DFT results

formula, space group, case, functional, theoretical band gap [eV], experimental value
C, Fd-3m, -, DFT-r2SCAN, 4.3, "band gap 5.47 eV (diamond, 300 K)"
SbP4TaO10, Pc, (010)-plane biaxial strain: -0.5%, HSE06+D3(BJ), 2.7, -
HfPtS4, P2/m, -, HSE06@PBE, 1.3, -
ordered Na0.75Li0.25S, P-6m2, "ε_[0001] = -1%, uniaxial", HSE06@PBE, 2.3, -
cubic perovskite CsCdF3, -, -, DFT (LDA), 3.0, -
ordered Cs0.5Rb0.5Cl, P4/mmm, -, GW (G0W0@PBE), 7.6, -
MnWSb2, P-3m1, at 6 GPa, LAK, 0.0, -
ZnGeP2, R3m, -, DFT-PBE, 0.0, "ZnGeP2 (chalcopyrite, I-42d): band gap 2.2 eV (298 K)"
ZrNb2TiSi4, Pmm2, 2.5 GPa, DFT-PBE, 0.0, -
TaPI, P-6m2, ordered P-6m2 structure with 5% unlike-atom pairs, PBE+D3(BJ), 0.0, -
Ga4P2AsSb, P-42m, fixed In4P2AsSb cell, DFT-PBE, 0.0, -
SbGaNP, Pm, "ε = +1.5% along [001], all other strain components zero", PBE+D3(BJ), 0.0, -
Fe4N, Pm-3m, +1% uniaxial strain along [001], rSCAN, 0.0, -
Ta2AsP, Imm2, -2% biaxial strain in the (001) plane, DFT-PBEsol, 0.0, -
Cd3MnTe4, Pmm2, -, B3LYP, 2.1, -
Mg5ZnO6, C2/m, -, DFT-PBEsol, 3.5, -
RuIrCo2, C2/m, -0.8% uniaxial strain along [010], DFT (LDA), 0.0, -
wurtzite InN, P63mc, +2.25% shear strain between [11-20] and [0001], DFT-PBE, 0.0, unstrained InN (P63mc): band gap 0.7 eV (approximate)
zinc-blende AlP, F-43m, at 3 GPa, GW (G0W0@PBE), 2.3, AlP (F-43m) at ambient pressure: band gap 2.4 eV (300 K)
WS2, P6_3/mmc, -, PBE0@PBE, 2.0, "band gap 1.4 eV (indirect, bulk)"
Na3CuCl4, P-43m, -, HSEsol, 3.5, -
Ge2BiSbTe5, Cm, (001)-plane biaxial strain: -1.5%, DFT-HSE06, 0.3, -
ordered Nb0.25Ta0.75Si, Pmm2, -, DFT-r2SCAN, 0.0, -
Na2TaNbO6, C2/c, -, HSE06@PBE, 5.8, -